Computed values

Li28Zr17N32 (Cm)
functional: HSE06
theoretical direct band gap: 2.24 eV
theoretical fundamental gap including spin–orbit effects: 2.22 eV

NaCoMnO4 (Pmmn), (010) surface
functional: r2SCAN
valence band maximum below the vacuum level: 1.9 eV

ordered OsSb<sub>0.5</sub>P<sub>3.5</sub> (P1), (211) slab
functional: r2SCAN+rVV10
surface energy γ: 1.0 J/m^2

Ga<sub>2</sub>Zn<sub>3</sub>IrNi<sub>6</sub> (P-3m1), (0001) slab
functional: r2SCAN
surface energy γ: 1.0 J/m^2

Li2MgZnP2 (I-42d), (112) surface
functional: r2SCAN
remark: may be polar
surface energy γ: 0.7 J/m^2

PaYO<sub>4</sub> (C2/m), (001) slab
functional: r2SCAN
H<sub>2</sub>O adsorption energy (r2SCAN): -0.65 eV

CdSnBr4 (C2/m)
functional: HSE06
theoretical direct band gap: 3.42 eV

ScBaON (P4/nmm)
functional: r2SCAN
magnetization M: 0.0 Bohr magnetons per atom

TiTa2Co3Si2P (Imm2), (130) surface
functional: r2SCAN+rVV10
remark: about 0.7 eV less on a face of like energy
VBM depth below vacuum (semi-local functional): 4.95 eV
semilocal EA: 3.50 eV

K2PbHgS4 (I-42m), compare: mixture
functional: RPBE against the same mixture relaxed again
E<sub>RPBE</sub>(compound) − E<sub>RPBE</sub>(competing-phase mixture): 106 meV/atom

Sc<sub>3</sub>Cs<sub>3</sub>Te<sub>2</sub>Se<sub>4</sub> (P-3m1)
functional: HSE06
theoretical VBM–CBM gap: 0.9 eV

Al<sub>2</sub>CdTiAs<sub>4</sub> (I-4), (121) slab
functional: r2SCAN
remark: may be polar
surface energy γ: 0.8 J/m^2

W<sub>3</sub>Cs<sub>8</sub>TeO<sub>16</sub> (Pm), neutral missing oxygen atom, O-rich growth conditions
functional: r2SCAN
formation energy E<sub>f</sub>: 1.1 eV

MgCoCrO4 (P4122)
functional: r2SCAN
D<sub>calc</sub>: 4.79 g cm⁻³
decomposition energy (negative if stable): 9 meV/atom
cohesive energy: 5.27 eV/atom

AlNi<sub>5</sub>Te<sub>2</sub> (I4/mmm)
functional: PBEsol
magnetization M: 0.0 Bohr magnetons per atom

InLi<sub>3</sub>SiSe<sub>5</sub> (Pna2<sub>1</sub>), (010) slab, against: water
functional: HSE06, as a correction to r2SCAN+rVV10
remark: from the mean of two faces 0.3 eV apart
ionization energy (HSE06): 6.77 eV
depth of the HSE06 conduction band minimum below the vacuum level: 3.69 eV